DFT results

1. hydroxylated hexagonal La2O3(0001), with 10.0 OH per nm², reaction O-H* + LaCp3 → O-La(C5H5)2* + CpH (first ligand exchange), 1.20 nm² cell: r²SCAN+rVV10 length of the new La-O bond in the product 2.49 Å